bare (010) face of beta-Ga2O3, C atom (in C2H6Al; bonded to 3 H and Al) of reacted AlMe3 (split into C2H6Al (on Ga and O) and CH3 (on Ga)), adsorbed at an areal density of 0.73/nm² / PBEsol ΔSCF on r2SCAN+rVV10 geometries (remark: not checked against measurements; the surface is metastable, as it has a lower form; other products may be lower) / C 1s photoelectron binding-energy shift ΔEb, taking C bonded to 3 H and Al in gaseous (CH3)3Al as zero: 0.02 eV
rutile SnO2 [#136], cobalt atom occupying a tin lattice site, charge +1, spin 1, about C2v symmetry, nucleus: O with 1 Co at 1.99 Å and 2 Sn at 2.28 Å, 1.99 Å from the atom with the most spin / DFT-HSE06 (remark: the ground state is unsure) / isotropic part of the ¹⁷O hyperfine tensor: -28.6 MHz / ¹⁷O dipolar hyperfine coupling T (A∥ = a_iso + 2T): -64.1 MHz / ¹⁷O nuclear quadrupole coupling e²Qq/h: -11.7 MHz / quadrupolar asymmetry parameter ηQ: 0.44 / Voronoi spin population of the atom: 0.863 electrons / PAW-sphere s spin population of the atom: 0.013 electrons
Al(CH3)2Cl* on Al–Ni-terminated NiAl(110) with 3.7 preadsorbed Cp groups per nm², lateral cell area: 1.64 nm² / rev-vdW-DF2 (remark: this method missed its lab check on clean surfaces) / chemisorption or physisorption energy (negative if bound): -0.71 eV
gas-phase dissociation YEt2(OH)⁺ (rearranged) → YEt(OH) + C2H5⁺ / ωB97M-V//ωB97X-D3(BJ) (remark: not checked against measurements) / E_diss at 0 K: 3.71 eV
amorphous In-Zn-O with In:Zn = 1:3, Zn atom (with a share of the trapped electrons; neighbours O at 1.96, 2.01 and 2.01 Å; nearest metal Zn at 2.80 Å; 1.48 Å from the defect) at an O vacancy (charge 0; the missing O was bonded to 1 In and 3 Zn; nearest metals Zn at 1.5 Å, Zn at 1.5 Å, In at 2.1 Å, Zn at 2.5 Å and Zn at 3.0 Å) / HSE06 ΔSCF on r2SCAN geometries (remark: not checked against measurements; a learned potential made the glass; it may ionize in a larger cell) / ΔEB(Zn 2p) with respect to the pristine-film Zn average: 0.02 eV
the gas-phase dissociative electron attachment e⁻ + MnCp(CO)(OH2) → Mn(CO)(OH2) + Cp⁻ / B2GP-PLYP-D3(BJ)//ωB97X-D3(BJ) (remark: not checked against measurements; a ground state's spin is unsure; spin-contaminated) / thermochemical threshold at 0 K: 1.72 eV
freestanding (111)-oriented HfO2 thin film 5 cation layers thick, cut from the ferroelectric orthorhombic Pca2_1 phase, polar axis along c, N-for-O substitution on the positive face and H⁺ adsorption on the negative face, 1 of each per 45 Å² cell / r2SCAN+rVV10 (remark: not checked against measurements) / percentage change from bulk in the separation of cation layers 1 and 2 (labelled from the positively polarised face): -1.1 % / percentage change from bulk in the separation of cation layers 2 and 3 (labelled from the positively polarised face): 0.1 % / percentage change from bulk in the separation of cation layers 3 and 4 (labelled from the positively polarised face): 0.2 %
O vacancy near the amorphous HfO2/amorphous Al2O3 interface, a-Al2O3 side, 4.1 Å from interface 1, site with 3 Al nearest neighbors, Fermi level at the valence band maximum of a-HfO2, O2 molecule reference / DFT-HSE06 (remark: one site in one model; not checked against measurements) / defect formation energy in charge state 0: 6.68 eV